Simulation summary

With PBEsol, we obtain for Os2AlSi [Fm-3m] a resistivity at 300 K of 9 μΩ cm. With HSE06 with spin-orbit coupling, we obtain for Rb2ZrAs2 [Ibam] an excess of the least direct gap over the band gap with spin-orbit coupling in HSE06 of 0.00 eV.